First-principles data

HSE06 hybrid DFT run on orthorhombic-I zirconium dioxide [Pbca], O monovacancy (V_O), on the 8c site with fractional coordinates (0.13, 0.71, 0.37) (remark: further charges may be stable) finished: charge-state transition level (2+/1+) referenced to the VBM = 3.76 eV, charge-state transition level (2+/1+) under the CBM = 1.62 eV, charge-state transition level (1+/0) referenced to the VBM = 4.20 eV, charge-state transition level (1+/0) under the CBM = 1.18 eV
r2SCAN meta-GGA run on CaCu2P2 [I4/mmm], (101) surface, ending in half a plane of Ca over Cu finished: outward relaxation of surface Ca atoms relative to the slab center = -0.30 Å
r2SCAN+rVV10 run on rhombohedral Ca2IrSi [R3m] finished: strain ε of the layer when freed from the bulk = 1.9 %, bulk interlayer spacing = 7.65 Å, closest interlayer contact distance = 4.36 Å
r2SCAN+rVV10 with HSE06 band edges run on C8H12Br2O4 [P21/c], H vacancy, site 4e at 0.31 0.06 0.48, in equilibrium with the phases into which the crystal would decompose finished: E_f(q = +1, EF = E_VBM) = 0.20 eV, E_f(q = 0, EF = E_VBM) = 1.53 eV, E_f(q = -1, EF = E_VBM) = 4.57 eV
r2SCAN with HSE06 band edges run on monoclinic Sr3CaHf4O12 [Pm], Sr monovacancy (V_Sr), on the 1b lattice site at 0.5, 0.5, 0.44 finished: E_ZPL (electron capture, initial charge -1) = 4.72 eV, relaxation energy for electron capture in charge state -1 = 1.22 eV, mean phonon energy Eph for capture of an electron by the -1 charge state = 50 meV, S (Huang–Rhys, lower bound) for e⁻ capture at q = -1 = 24.3, classical barrier for electron capture by multiphonon emission at a center of charge -1 = 2.50 eV, Eem (radiative e⁻ capture, initial charge -1) = 3.50 eV
r2SCAN meta-GGA run on trigonal lanthana (La2O3) [P-3m1], migration of the Ga interstitial, hexagonal, q=+1 finished: 2D migration barrier in the (0 0 1) plane = 1.67 eV, three-dimensional diffusion barrier (upper limit) = 1.80 eV
r2SCAN meta-GGA run on L10-ordered MnGa, (100) slab, outermost layer half a plane of Ga, subsurface Mn finished: site-projected magnetic moment of the outermost Mn atoms = 3.87 μB
r2SCAN+U run on monoclinic Mg2V3O8 [C2/m] finished: mean atomic volume = 10.5 Å³ per atom
r2SCAN with HSE06 band edges run on tetragonal ZnAl2GeN4 [I-42m], substitutional O on the N site (O_N) (remark: further charges may be stable) finished: number of unpaired electrons in the +1 charge state = 0.00, number of unpaired electrons in the 0 charge state = 1
r2SCAN with HSE06 band edges run on orthorhombic LaPS [Pnma], P monovacancy (V_P), growth conditions most conducive to defect formation (remark: further charges may be stable) finished: E_f(q = -1, EF = E_VBM) = 1.60 eV
r2SCAN with HSE06 band edges run on arsenopyrite-type RuSbS, substitutional P on the S site (P_S) finished: number of unpaired electrons in the 0 charge state = 1, number of unpaired electrons in the -1 charge state = 0.00
r2SCAN+rVV10 run on MgHg2Cd2Te5 [I-4m2], (1110) surface, ending in MgHg2Cd2Te5 over MgHg2Cd2Te5, from the bulk band edges finished: conduction band minimum below the vacuum level = 4.68 eV
r2SCAN+rVV10 run on monoclinic BaLaAlTe4 [P21/m], (010) slab, outermost layer Te, subsurface BaLaAlTe2 finished: scalar surface stress ½ Tr f (positive if tensile) = -0.2 N/m
r2SCAN with HSE06 band edges run on LiCuO [I4/mmm], interstitial Cu finished: full width at half maximum of the emission band at room temperature for hole capture at charge 0 = 0.28 eV
PBE0 run on alpha-aluminum oxide, substitutional C on the Al site adjacent to an Al monovacancy (C_Al–V_Al) (remark: C_Al–v_Al(-3) may not be converged; v_Al can rearrange into a lower defect) finished: binding energy of the complex for C_Al^{0} + V_Al^{3-} -> (C_Al-V_Al)^{3-} (energy cost of separating the pair) = 0.96 eV
r2SCAN meta-GGA run on hexagonal Zr2NiP2 [P63/mmc], (0001) slab, outermost layer Zr, subsurface P finished: work function Φ = 4.03 eV